crystal; symmetry; method; remark; result
In₃GaNAs₃; R3m; MACE-MPA-0 (machine-learned potential); -; "elastic constant C11 46.67 GPa; elastic constant C12 82.66 GPa; elastic constant C13 38.79 GPa; elastic constant C33 117.4 GPa; elastic constant C44 15.85 GPa"
Fe₂Co₃MnNi₂; Cmmm; GGA-PBEsol; not the ground state; formation energy 0.0 eV/atom